Computed values

## CrCoB (Pnma), no spin
r2SCAN results
bulk modulus: 318 GPa